Relaxed structures from a DFT study of the reaction (O)2SiHCl* + H2O → (O)2SiH(OH)* + HCl (co-reactant's ligand exchange; following O-H* + SiHCl3 → O-SiHCl2* + HCl and then O-H* + O-SiHCl2* → (O)2SiHCl* + HCl; the grafted Si is bonded to two O of the surface) on amorphous SiO2 with 4.1 OH per nm²

They can include metastable forms, forms that only their symmetry keeps from distorting, and reference structures, such as a clean host or a free molecule. Many lattices were held, and may come from another functional. Learned potentials proposed many of the starting structures, and made any amorphous part.

A slab (1 Cl, 13 H, 61 O and 30 Si atoms), relaxed in r2SCAN+rVV10 with the first 34 atoms held:
105
Lattice="12.0481 0 0 -0.1842 12.0409 0 0 0 25" pbc="T T F"
H 6.495 8.504 6
H 1.397 2.37 6.221
H 5.891 4.253 6.189
H 11.44 11.547 6.236
O 0.269 11.59 6.618
O 0.771 2.226 6.933
O 8.161 3.645 7.092
H 10.634 4.226 7.212
Si 6.606 3.958 7.436
Si 6.571 8.685 7.449
Si 0.771 0.764 7.654
O 7.192 10.182 7.744
H 2.94 4.14 7.884
Si 9.444 3.98 8.027
O 5.941 2.668 8.148
O 7.549 7.546 8.092
O 5.076 8.57 8.086
O 2.237 0.405 8.21
O 6.488 5.182 8.481
O 9.145 0.083 8.704
O 11.695 0.874 8.784
O 9.067 5.368 8.81
O 3.884 10.753 8.875
O 9.703 2.679 8.951
Si 7.654 6.183 8.968
Si 7.948 10.878 9
Si 3.326 0.06 9.346
Si 10.2 1.178 9.301
Si 4.285 9.267 9.312
O 8.806 9.659 9.647
O 2.968 8.441 9.835
O 6.863 11.426 10.101
O 5.329 9.28 10.562
O 2.308 11.819 10.685
Si 3.003 4.297 9.333
O 3.001 5.893 9.462
O 4.475 1.163 9.662
Si 5.362 2.52 9.669
O 4.374 3.747 9.989
O 1.794 3.602 10.165
O 7.312 6.421 10.533
Si 2.851 7.022 10.578
O 6.531 2.644 10.806
O 10.338 1.082 10.904
Si 9.209 9.473 11.21
O 1.414 6.798 11.297
O 10.702 9.985 11.471
O 11.728 3.249 11.579
O 4.141 7.026 11.576
Si 1.297 3.313 11.685
O 8.999 7.96 11.707
Si 7.11 11.481 11.704
O 9.052 3.165 11.805
Si 10.457 2.327 11.944
Si 4.958 8.404 11.912
O 7.936 0.865 12.042
Si 7.606 2.441 12.006
Si 7.651 7.089 11.956
Si 2.02 0.291 12.142
O 8.199 10.369 12.104
O 1.973 1.925 12.221
O 0.339 11.803 12.357
O 6.407 8.002 12.497
O 1.676 4.58 12.659
O 5.872 11.286 12.727
Si 1.176 6.133 12.764
O 3.956 9.256 12.844
Si 11.45 10.572 12.78
O 7.934 6.038 13.151
O 11.701 6.188 13.345
O 0.289 9.322 13.296
O 2.777 11.632 13.268
O 10.725 1.779 13.431
O 7.115 2.771 13.523
O 1.968 7.171 13.746
O 10.381 11.187 13.849
Si 3.371 10.282 13.956
Si 1.185 8.479 14.358
Si 5.956 11.247 14.378
Si 10.298 0.635 14.499
H 8.015 10.365 14.493
Si 8.27 6.458 14.692
O 9.677 7.289 14.669
O 8.716 0.893 14.766
Si 7.377 1.811 14.827
Si 11.174 6.701 14.814
O 6.204 0.713 14.932
O 2.288 9.516 14.892
O 7.137 10.241 14.877
O 4.579 10.653 14.943
H 7.001 8.241 15.224
O 7.112 7.296 15.414
O 0.121 7.845 15.406
O 8.533 5.087 15.544
O 11.135 5.447 15.838
O 11.121 0.748 15.868
H 10.108 3.162 16.081
H 7.362 3.661 16.052
O 7.352 2.701 16.18
Si 9.871 4.572 16.354
H 10.585 0.948 16.667
H 8.607 1.812 17.511
O 9.36 1.324 17.882
Cl 9.572 4.858 18.335
H 8.976 0.587 18.365

A slab (1 Cl, 13 H, 61 O and 30 Si atoms), relaxed in r2SCAN+rVV10 with the first 34 atoms held:
105
Lattice="12.0481 0 0 -0.1842 12.0409 0 0 0 25" pbc="T T F"
H 6.495 8.504 6
H 1.397 2.37 6.221
H 5.891 4.253 6.189
H 11.44 11.547 6.236
O 0.269 11.59 6.618
O 0.771 2.226 6.933
O 8.161 3.645 7.092
H 10.634 4.226 7.212
Si 6.606 3.958 7.436
Si 6.571 8.685 7.449
Si 0.771 0.764 7.654
O 7.192 10.182 7.744
H 2.94 4.14 7.884
Si 9.444 3.98 8.027
O 5.941 2.668 8.148
O 7.549 7.546 8.092
O 5.076 8.57 8.086
O 2.237 0.405 8.21
O 6.488 5.182 8.481
O 9.145 0.083 8.704
O 11.695 0.874 8.784
O 9.067 5.368 8.81
O 3.884 10.753 8.875
O 9.703 2.679 8.951
Si 7.654 6.183 8.968
Si 7.948 10.878 9
Si 3.326 0.06 9.346
Si 10.2 1.178 9.301
Si 4.285 9.267 9.312
O 8.806 9.659 9.647
O 2.968 8.441 9.835
O 6.863 11.426 10.101
O 5.329 9.28 10.562
O 2.308 11.819 10.685
Si 3.015 4.296 9.331
O 3.011 5.893 9.458
O 4.473 1.164 9.66
Si 5.366 2.516 9.671
O 4.385 3.749 9.99
O 1.808 3.598 10.162
O 7.314 6.413 10.536
Si 2.853 7.02 10.573
O 6.525 2.621 10.819
O 10.343 1.084 10.902
Si 9.206 9.47 11.211
O 1.41 6.79 11.282
O 11.724 3.268 11.547
O 10.696 9.982 11.493
O 4.137 7.027 11.579
Si 1.292 3.311 11.674
O 9.003 7.954 11.7
Si 7.111 11.481 11.705
O 9.043 3.175 11.768
Si 10.451 2.35 11.917
Si 4.958 8.404 11.912
Si 7.612 2.431 12.013
Si 7.652 7.089 11.957
Si 2.01 0.282 12.144
O 7.954 0.856 12.058
O 8.188 10.357 12.1
O 1.95 1.917 12.221
O 0.334 11.783 12.374
O 6.407 8.002 12.491
O 1.669 4.576 12.656
Si 1.171 6.131 12.75
O 5.866 11.295 12.72
O 3.959 9.256 12.847
Si 11.426 10.571 12.811
O 7.939 6.063 13.172
O 11.698 6.179 13.337
O 2.772 11.629 13.27
O 10.715 1.822 13.408
O 0.241 9.315 13.359
O 7.161 2.769 13.536
O 1.964 7.171 13.728
O 10.342 11.207 13.856
Si 3.375 10.282 13.958
Si 1.182 8.465 14.374
Si 5.968 11.258 14.371
Si 10.35 0.675 14.497
H 8.045 10.418 14.538
Si 8.259 6.528 14.707
O 9.696 7.308 14.681
Si 11.173 6.676 14.811
O 6.259 0.715 14.926
O 8.79 0.949 14.864
Si 7.419 1.833 14.867
O 2.294 9.503 14.891
O 7.149 10.245 14.858
O 4.587 10.669 14.937
H 7.035 8.361 15.195
O 7.116 7.411 15.389
O 0.152 7.777 15.432
O 8.469 5.18 15.601
H 9.967 3.13 15.75
O 11.335 0.722 15.754
O 11.099 5.38 15.796
H 7.161 3.699 16.033
H 11.701 1.551 16.122
O 7.321 2.76 16.18
Si 9.8 4.485 16.242
H 0.557 3.795 16.468
O 0.479 2.925 16.878
H 0.285 3.1 17.804
Cl 9.681 4.486 18.267

A slab (1 Cl, 13 H, 61 O and 30 Si atoms), relaxed in r2SCAN+rVV10 with the first 34 atoms held:
105
Lattice="12.0481 0 0 -0.1842 12.0409 0 0 0 25" pbc="T T F"
H 6.495 8.504 6
H 1.397 2.37 6.221
H 5.891 4.253 6.189
H 11.44 11.547 6.236
O 0.269 11.59 6.618
O 0.771 2.226 6.933
O 8.161 3.645 7.092
H 10.634 4.226 7.212
Si 6.606 3.958 7.436
Si 6.571 8.685 7.449
Si 0.771 0.764 7.654
O 7.192 10.182 7.744
H 2.94 4.14 7.884
Si 9.444 3.98 8.027
O 5.941 2.668 8.148
O 7.549 7.546 8.092
O 5.076 8.57 8.086
O 2.237 0.405 8.21
O 6.488 5.182 8.481
O 9.145 0.083 8.704
O 11.695 0.874 8.784
O 9.067 5.368 8.81
O 3.884 10.753 8.875
O 9.703 2.679 8.951
Si 7.654 6.183 8.968
Si 7.948 10.878 9
Si 3.326 0.06 9.346
Si 10.2 1.178 9.301
Si 4.285 9.267 9.312
O 8.806 9.659 9.647
O 2.968 8.441 9.835
O 6.863 11.426 10.101
O 5.329 9.28 10.562
O 2.308 11.819 10.685
Si 3.01 4.294 9.334
O 2.999 5.891 9.469
O 4.474 1.163 9.661
Si 5.368 2.516 9.676
O 4.382 3.748 9.99
O 1.801 3.594 10.163
O 7.297 6.431 10.525
Si 2.85 7.022 10.581
O 6.522 2.621 10.832
O 10.342 1.085 10.903
Si 9.211 9.473 11.207
O 1.414 6.799 11.306
O 10.706 9.978 11.475
O 11.724 3.264 11.568
O 4.141 7.029 11.579
Si 1.294 3.312 11.68
O 9.002 7.958 11.696
Si 7.112 11.479 11.706
O 9.04 3.167 11.791
Si 10.448 2.344 11.928
Si 7.649 7.098 11.942
Si 4.959 8.407 11.913
Si 7.603 2.428 12.037
Si 2.016 0.287 12.142
O 7.951 0.853 12.065
O 8.199 10.361 12.1
O 1.957 1.92 12.223
O 0.338 11.789 12.367
O 6.407 8.002 12.502
O 1.682 4.574 12.657
O 5.872 11.276 12.723
Si 1.182 6.126 12.772
O 3.958 9.255 12.85
Si 11.445 10.562 12.788
O 7.947 6.035 13.117
O 0.271 9.311 13.323
O 2.775 11.632 13.269
O 10.716 1.797 13.416
O 11.714 6.164 13.369
O 7.153 2.755 13.561
O 1.974 7.167 13.752
O 10.364 11.184 13.846
Si 3.375 10.286 13.958
Si 1.187 8.47 14.37
Si 5.972 11.242 14.376
Si 10.329 0.641 14.482
H 8.021 10.335 14.523
Si 8.314 6.41 14.654
O 9.694 7.281 14.668
Si 11.187 6.675 14.84
O 6.265 0.699 14.927
O 8.792 0.941 14.877
Si 7.419 1.832 14.904
O 2.291 9.514 14.893
O 7.128 10.2 14.866
O 4.583 10.666 14.941
H 6.977 8.137 15.245
O 8.588 5.031 15.449
O 7.127 7.194 15.425
O 0.139 7.819 15.427
O 11.315 0.659 15.762
O 11.134 5.421 15.866
H 10.162 3.111 16.069
O 7.406 2.705 16.241
H 6.823 3.498 16.308
Si 9.854 4.514 16.324
H 6.073 5.728 16.274
H 11.243 1.38 16.39
O 5.74 4.834 16.454
H 5.218 4.904 17.258
Cl 9.515 4.777 18.305

A slab (12 H, 61 O and 30 Si atoms), relaxed in r2SCAN+rVV10 with the first 34 atoms held:
103
Lattice="12.0481 0 0 -0.1842 12.0409 0 0 0 25" pbc="T T F"
H 6.495 8.504 6
H 1.397 2.37 6.221
H 5.891 4.253 6.189
H 11.44 11.547 6.236
O 0.269 11.59 6.618
O 0.771 2.226 6.933
O 8.161 3.645 7.092
H 10.634 4.226 7.212
Si 6.606 3.958 7.436
Si 6.571 8.685 7.449
Si 0.771 0.764 7.654
O 7.192 10.182 7.744
H 2.94 4.14 7.884
Si 9.444 3.98 8.027
O 5.941 2.668 8.148
O 7.549 7.546 8.092
O 5.076 8.57 8.086
O 2.237 0.405 8.21
O 6.488 5.182 8.481
O 9.145 0.083 8.704
O 11.695 0.874 8.784
O 9.067 5.368 8.81
O 3.884 10.753 8.875
O 9.703 2.679 8.951
Si 7.654 6.183 8.968
Si 7.948 10.878 9
Si 3.326 0.06 9.346
Si 10.2 1.178 9.301
Si 4.285 9.267 9.312
O 8.806 9.659 9.647
O 2.968 8.441 9.835
O 6.863 11.426 10.101
O 5.329 9.28 10.562
O 2.308 11.819 10.685
Si 3.009 4.297 9.334
O 2.993 5.892 9.474
O 4.473 1.165 9.662
Si 5.365 2.519 9.671
O 4.383 3.751 9.99
O 1.806 3.591 10.166
O 7.315 6.413 10.536
Si 2.846 7.025 10.586
O 6.53 2.63 10.817
O 10.342 1.076 10.898
Si 9.209 9.47 11.21
O 1.412 6.8 11.314
O 10.702 9.976 11.485
O 11.729 3.258 11.565
O 4.138 7.031 11.582
Si 1.298 3.311 11.683
O 9.003 7.955 11.697
Si 7.114 11.483 11.704
O 9.057 3.167 11.788
Si 10.46 2.332 11.921
Si 4.961 8.406 11.914
Si 7.617 2.434 12.01
Si 7.654 7.089 11.958
Si 2.017 0.283 12.144
O 7.957 0.859 12.051
O 8.198 10.365 12.103
O 1.958 1.917 12.227
O 0.341 11.779 12.369
O 6.412 8.009 12.488
O 1.675 4.574 12.662
O 5.874 11.307 12.727
Si 1.177 6.128 12.782
Si 11.457 10.546 12.796
O 3.97 9.262 12.854
O 7.939 6.066 13.173
O 0.292 9.298 13.316
O 2.779 11.632 13.27
O 10.738 1.75 13.39
O 11.71 6.177 13.381
O 7.159 2.766 13.535
O 1.981 7.16 13.761
O 10.39 11.16 13.878
Si 3.38 10.287 13.962
Si 1.199 8.465 14.379
Si 5.969 11.269 14.378
Si 10.34 0.626 14.48
H 8.035 10.395 14.508
Si 8.261 6.54 14.709
O 9.692 7.331 14.665
O 8.784 0.911 14.834
Si 11.171 6.705 14.848
O 6.258 0.728 14.943
Si 7.435 1.824 14.853
O 2.302 9.514 14.898
O 7.148 10.256 14.865
O 4.587 10.685 14.943
H 10.048 3.309 15.114
H 7.03 8.375 15.188
O 7.108 7.424 15.377
O 0.144 7.829 15.436
O 8.46 5.201 15.612
O 11.278 0.699 15.789
O 11.075 5.458 15.876
H 7.234 3.697 16.014
Si 9.837 4.414 16.049
O 7.423 2.761 16.172
H 11.207 1.454 16.378
O 9.815 3.914 17.586
H 9.072 3.346 17.819
